Simulation summary

| Crystal | Space group | Functional | Real part of the refractive index | Linear birefringence |
|---|---|---|---|---|
| B6 Ca1 Hg2 O12 | C2 | HSE06, of the electrons alone, at long wavelengths | 1.665 | 0.228 |